First-principles data

TeSe8 (P1); GGA-PBE; density 4.663 g/cm³; mean distance to the nearest neighbour 2.432 Å; lattice constant a 6.810 Å; lattice constant b 6.817 Å; lattice constant c 6.880 Å; mean distance from Te to its 2 nearest neighbours 2.606 Å
monoclinic ordered Cs0.75Rb1.25O (Cm); GGA-PBEsol; density 3.788 g/cm³; mean distance to the nearest neighbour 2.743 Å; lattice constant a 13.91 Å; lattice constant b 8.294 Å; lattice constant c 8.184 Å; β of the conventional cell 124.3 °
cubic TiSc3N4 (Pm-3m); GGA-PBE; density 4.520 g/cm³; mean distance to the nearest neighbour 2.222 Å; lattice constant a 4.443 Å; mean distance from Sc to its 6 nearest neighbours 2.222 Å; mean distance from Ti to its 6 nearest neighbours 2.222 Å
monoclinic In2Sc4O9 (Cm); GGA-PBEsol; density 5.374 g/cm³; mean distance to the nearest neighbour 2.082 Å; lattice constant a 13.52 Å; lattice constant b 3.203 Å; lattice constant c 8.056 Å; β of the conventional cell 101.4 °